First-principles data

DD-r2SCANH gives double perovskite NbAlSr2O6 ((110) biaxial strain, ε = +0.5%) a calculated band gap of 5.44 eV.
DFT (PBEsol) gives GaTlSrP2 (C2/m) (remark: doubtful: it relaxed to a cell whose proportions differ from the given one's by over 8%) a calculated band gap of 0.00 eV.
r2SCAN meta-GGA predicts that FeInLa2O6 (R-3) (fixed La2GaFeO6 cell) has a calculated band gap of 1.25 eV.
LC-ωPBE predicts that ZnSnS2 (R3m) (+1.5% (0001) biaxial strain, out-of-plane dimension fixed) has a calculated band gap of 5.88 eV.
TPSSh predicts that Pb6SSe4Te (P3m1) has a calculated band gap of 0.72 eV.
SOGGA predicts that Zr2Nb (P6/mmm) has a calculated band gap of 0.00 eV.
HSE06 hybrid DFT predicts that SnAl4Sb (P4/mmm) has a calculated band gap of 0.00 eV.
HSE06 hybrid DFT predicts that Ni2Pt7 (P-31m) ((11-20) biaxial strain, ε = +1.6%) has a calculated band gap of 0.00 eV.
HSE06+D3 predicts that Al2Au2SeS3 (Pm) has a calculated band gap of 2.40 eV.
HSE06 hybrid DFT gives NbBiO5 (P4/n) a calculated band gap of 1.77 eV.
HISS predicts that ZrRb2Cl2Br4 (C2/m) has a calculated band gap of 4.55 eV.
HISS predicts that PtCaGeSi2 (I4mm) has a calculated band gap of 0.00 eV.
DFT (PBEsol) predicts that ordered Sc0.5In0.5N (R3m) ((0001) biaxial strain, ε = -1%) has a calculated band gap of 1.28 eV.
HSE06 hybrid DFT gives TlAgRb2I4 (P2/m) a calculated band gap of 3.74 eV.
HISS gives Sn2Pb3Se5 (R-3m) a calculated band gap of 0.36 eV.
B3LYP predicts that MgZnSeS (P1) (+1.2% biaxial strain in the (001) plane) has a calculated band gap of 3.26 eV.